{"compound": "Sr2HfSnO6", "space_group": "#87", "system": "In on the Sn site, 1 in 4", "method": "PBEsol", "net spin moment of the cell [μB]": 0.903, "largest spin moment on one atom [μB]": 0.089}
{"compound": "K2PbHgCl6", "space_group": "#146", "system": "Sr on the K site (site 2 of 2), 1 in 6", "method": "TASK", "net spin moment of the cell [μB]": 1, "largest spin moment on one atom [μB]": 0.477}